DFT results

Q: What does r2SCAN ΔSCF on r2SCAN+rVV10 geometries give for a surface Hf atom (bonded to 6 O and H; 1.6 Å below the adsorbate-free surface's top heavy atom; one of 2 alike) beside intact adsorbed BH3 on (-111)-oriented monoclinic HfO2 after surface hydroxylation (2.3 × 10¹⁴ terminal and 2.3 × 10¹⁴ bridging OH groups/cm²) (adsorbed at a surface density of 0.76 × 10¹⁴ per cm²) (remark: its lab check passed, but had no case like this; less sure for a transition metal in a compound)?
A: The Hf 4f7/2 chemical shift referenced to the substrate's own Hf 4f7/2 line is 0.25 eV, the Hf 4f7/2 initial-state shift vs. the substrate line is 0.16 eV and the final-state (screening) contribution to the Hf 4f7/2 binding energy shift from the substrate line is 0.09 eV.

Task: estimate the r2SCAN ΔSCF on r2SCAN+rVV10 geometries result for a Hf atom (bonded to 10 C and 2 Cl, and to O of the surface) of intact adsorbed HfCp2Cl2 on Mo(110) slab with a p(2×1) array of O adatoms in threefold-coordinated hollows (½ monolayer) (adsorbed at a surface density of 0.89 × 10¹⁴ per cm²) (remark: not checked against measurements; less sure for a transition metal in a compound).
Answer: core-level Hf 4f7/2 binding-energy shift (relative to Hf bonded to 2 Cl and 10 C in gaseous HfCp2Cl2, after adding the adsorbate-free surface's work function) -0.26 eV, initial-state part of the Hf 4f7/2 shift (relative to Hf bonded to 2 Cl and 10 C in gaseous HfCp2Cl2, after adding the adsorbate-free surface's work function) 1.74 eV and final-state (screening) part of the Hf 4f7/2 shift (relative to Hf bonded to 2 Cl and 10 C in gaseous HfCp2Cl2, after adding the adsorbate-free surface's work function) -2.00 eV